Calculations on the (112̄0) face of ScNbC₂ in No. 166 (9.5 Å film) with PBEsol yield a mean distance to the nearest neighbour of 2.125 Å, a distance between the film's outermost nuclei of 7.878 Å and a shortest distance between two atoms of 2.034 Å.